Calculated properties

r2SCAN+rVV10 predicts that Sr2Ca3As3 in #193 has a Ca local moment of 0.06 Bohr magnetons.

r2SCAN meta-GGA gives SrIrIn3Ga in #51 (remark: metallic, and in good metals electrons carry most of the heat) a Pugh's ratio B/G of 1.75, a longitudinal acoustic velocity of 3.80 km/s, a shear wave velocity of 2.16 km/s, an average sound velocity of 2.40 km/s, a Debye temperature (ΘD) of 252 K and a κ_min of 0.56 W/(m·K).

r2SCAN meta-GGA gives MnRhPdPt in #47 a ρλ along the worst axis of 8.23 ×10⁻¹⁶ Ω m².

r2SCAN+SOC gives (H3O)Br·H2O in #14 a spin splitting ΔEVB of 0.00 meV, a spin-splitting coefficient αVB of 0.00 eV Å, a CB spin splitting of 0.00 meV and a spin-splitting coefficient αCB of 0.00 eV Å.